DFT results

AlIn2P3(112) surface [No. 119]; DFT-r2SCAN; specific surface energy 1.06 J m-2
Sr2GaTaO6 (strontium gallium tantalate) [No. 87]; DFT-HSE06; assured electron DOS mass m_de calculated with the HSE06 hybrid functional 1.60 m₀; minimum direct CB1–CB2 splitting near the CBM (HSE06, up to 5 eV) 0.04 eV